Calculated properties

We ran r2SCAN+rVV10 on fluorinated anatase TiO2(001), with 4.7 terminal F per nm², after adsorbing 3.1 HF per nm² (1.28 nm² cell) (remark: a rebuilt layer, which a real surface needn't reach; from a provisional projection) and found that its average O-Ti back-bond ICOHP before surface modification (bonds that stay intact, surface O that receives 2 added H) is -5.91 eV and its ICOHP_avg,after of retained O–Ti back bonds for surface O coordinated by 2 added H is -2.53 eV.